Simulation summary

| compound | space group | theory | result |
|---|---|---|---|
| ThPa3O8 | No. 166 | r2SCAN | average Bader volume per Th atom 17.0 Å3; average Bader volume per Pa atom 16.5 Å3; average Bader volume per O atom 12.5 Å3 |
| Ca2InO3F | No. 129 | r2SCAN | NN In–O separation 2.06 Å; NN Ca–O separation 2.13 Å; NN Ca–F separation 2.21 Å |
| Ta7Mo | No. 47 | r2SCAN | heat of formation -0.05 eV atom⁻¹ |
| Na3Co(CO3)(PO4) | No. 4 | r2SCAN+U shifted to the HSE06 gap | direct absorption edge (α = 1 μm⁻¹) 4.89 eV; calculated excess of the optical onset over the energy gap 0.01 eV; direct absorption edge (α = 10 μm⁻¹) 6.49 eV; absorption coefficient at 589 nm from direct transitions 0.00 per μm; ideal solar cell efficiency for a 0.5 μm thick absorber with direct absorption only 0.0 % |
| ordered IrSn0.5Ge0.5 | No. 59 | r2SCAN | unscreened Drude plasma energy 5.60 eV; minimum unscreened plasma energy over polarizations 4.55 eV; lowest bulk plasmon energy 19.65 eV; LSPR quality factor −ε′/ε″ (λ = 633 nm) 0.18; absorptance averaged over the solar spectrum in the opaque limit 43 %; visible light transmittance of a 10 nm film 27 % |
| KTlPb2Br6 | No. 146 | r2SCAN+rVV10 | ab-plane hole mass 0.46 m0; hole mass parallel to the c-axis 0.63 m0 |
| Hf4InGaP2 | P-6m2 | r2SCAN | C11 185 GPa; C12 80.7 GPa; C13 89.3 GPa; C33 194 GPa; C44 95.0 GPa |
| Ba5Ag2N2 | No. 12 | r2SCAN+rVV10 | density of states at the Fermi energy 0.24 per eV per atom |